First-principles data

When rutile-phase TiO$_{2}$ containing 2 Y in place of Ti and 1 vacant O site per 12 formula units (most stable configuration found, fully relaxed cell, P1 symmetry) is calculated with r2SCAN+rVV10 (remark: not checked against measurements; the rutile cell can't hold a distortion that may lower it), the share of O in the valence band edge is 0.98, the share of Ti in the conduction band edge is 0.89 and the share of O in the conduction band edge is 0.09.
When the V$_{\mathrm{P}}$-H$_{\mathrm{i}}$ associate in zinc-blende indium phosphide (space group #216) (global-minimum configuration found for each charge state) is calculated with DFT (r2SCAN), the relaxation volume (charge +2, Fermi level at the valence band top) is 12.4 Å³, the relaxation volume (charge +2, Fermi level at the conduction band bottom) is 39.8 Å³, the slope of the formation energy with tensile biaxial strain in the (001) plane (charge +2, Fermi level at the valence band top) is -48 meV/%, the slope of the formation energy with tensile strain under uniaxial stress along [110] (charge +2, Fermi level at the valence band top, minimum over orientations) is -28 meV/% and the slope of the formation energy with tensile strain under uniaxial stress along [110] (charge +2, Fermi level at the valence band top, maximum over orientations) is -20 meV/%.